Formula, Space group, Case, Functional, Result, experimental value
GeSiCSn, R3m, -, LDA, mean density of states in a window of roughly ±0.2 eV centred on E_F 0.356 states/eV per atom; Fermi velocity averaged over the Fermi surface 8.563 10⁵ m/s, -
CaPd5, P6/mmm, "+1.6% biaxial strain in the (0001) plane, other dimensions held", PBEsol, calculated electronic band gap 0.0 eV, -
K2NiF4-type Rb2MnF4, -, -0.75% (001) biaxial strain, PET-OMat-S (machine-learned potential), volume per atom 18 A^3/atom, -
zincblende AlSb, -, -, HSE06@PBE, calculated minimum direct energy gap 1.967 eV, "smallest direct gap = 2.39 eV (zincblende, 0 K)"
TiNb2N3, Immm, -, PBE, mean density of states in a window of roughly ±0.2 eV centred on E_F 0.449 states/eV per atom, -
Cu2InGaO4, P-3m1, -, AM05, bulk modulus K 142 GPa, -
Cd3SnSe4, Cmmm, -, PBEsol, volume per atom 23 A^3/atom, -
Eu6Si5C2, Pmmn, -, PBE+U, E_form -0.2 eV per atom, -
Li2NbBiO6, R3, -, HSE06, calculated minimum direct energy gap 0.415 eV, -
Hf2Rh, I4/mcm, "+2% (100) biaxial strain, out-of-plane dimension fixed", PBEsol, mean density of states in a window of roughly ±0.2 eV centred on E_F 1.251 states/eV per atom; energy difference ΔE with respect to the unstrained lattice 11.55 meV atom⁻¹; average of the two in-plane principal stresses (tension taken as positive) 5.056 GPa, -
NbSnSe2Te2, -, isolated sheet, rev-vdW-DF2, mean density of states in a window of roughly ±0.2 eV centred on E_F 0.476 states/eV per atom, -
Ni2CuSn, F-43m, -, r²SCAN, E_form 0.0 eV per atom, -